DFT results

* ZrO2 in the tetragonal P42/nmc structure with Pb replacing 9.38% of the cations, charge-balanced by vacancies on 4.69% of the O sites, no applied stress, one SQS realization with cell contents Zr29Pb3O61: r2SCAN+rVV10 (remark: the tetragonal cell is distorted, and is tetragonal only on average) mean net Bader charge of Pb 1.40 e, mean net Bader charge of Zr 2.69 e, mean net Bader charge of O -1.35 e